With PET-OMat-S (machine-learned potential), we obtain for IrPd₂Zn₅ [No. 139] a volume of 14 Å³ per atom. With PBEsol, we obtain for a niobium substitutional on magnesium (NbMg) in Mg₂SiO₄ (magnesium orthosilicate) [No. 141] (1 in 8) (remark: doubtful: the moment doesn't fit the electron count, so bands are partly filled on this k-mesh) a theoretical widest band gap in the vicinity of the Fermi level of 2.961 eV and a theoretical HOMO-LUMO gap of 0.000 eV. Experimentally, undoped Mg2SiO4 (forsterite, Pnma) has a band gap of 8.7 eV (300 K, normal-incidence specular reflectance). Calculations on Ag₅CuNiZn [No. 47] with mBEEF (remark: doubtful: it includes the strain energy of another functional's geometry) yield a formation energy per atom of 0.1 eV atom⁻¹. Calculations on a (10-10) film of Y2RhGa3 (about 14 Å thick (on the ordered crystal's own axes)) with PBEsol yield a vacuum work function of 3.1 eV.